When the rhombohedral AlZn (0001) surface [R3̄m] is calculated with r²SCAN, the surface energy is 0.73 J/m^2.
When a neutral lanthanum vacancy defect (Vac_La) in hexagonal Ag₂LaZn₃ [P6/mmm] is calculated with r²SCAN, the change in net magnetic moment per vacancy is 0.00 Bohr magnetons.
When chalcopyrite As₂MgSi is calculated with HSE06, the valence band complexity factor N_v*K* from HSE06 is 0.9, the smallest principal hole effective mass (HSE06) is 0.24 m₀, the largest eigenvalue of the HSE06 hole effective mass tensor is 0.53 m₀, the HSE06 minimum direct VB1–VB2 splitting near the VBM is 0.20 eV, the assured valence-band Fermi surface complexity factor N_v*K* from HSE06 is 0.9 and the assured DOS mass m_d* for holes from HSE06 is 0.36 m₀.
We ran r²SCAN on the orthorhombic CrSiZr (110) surface [Pnma] and found that its WF is 3.87 eV.
When orthorhombic GeMnO₄Zn [Pnma] is calculated with r²SCAN+U+rVV10, the shear modulus μ is 49 GPa and the tensile modulus is 131 GPa.
When Ge on As's site in SbO(AsO4) [P212121] is calculated with r²SCAN, against HSE06's band edges, the ionisation energy of the defect's deepest level with respect to the closer band edge is 1.52 eV and the dopant acceptor level above the VBM is 1.52 eV.
When the (310) surface of Y4ZrN5 [I4/m] is calculated with r²SCAN, the surface energy is 1.22 J/m^2.
When monoclinic BaGa₄O₇ [C2/c] is calculated with HSE06, the calculated energy gap is 4.25 eV.